{"compound": "antiparallel 2L PtS₂ at the AbC AcB → AbC BaC sliding midpoint", "system": "under a vertical pressure of 2 GPa, sites lettered from the bottom, anions in capitals", "method": "HSE06-D3(BJ) on r2SCAN+rVV10 geometries", "remark": "not checked against measurements; sensitive to the layer spacing, which this method didn't relax", "H − H(AbC AcB) [meV per unit cell]": 52.51}